First-principles data

Formula; Method; Remark; Binding energy for neutral defects (isolated defects minus complex) [eV]
pair of neighbouring O_Te substitutional defects in the same plane of a free-standing 2H-MoTe2 monolayer; rev-vdW-DF2; not checked against measurements; -0.13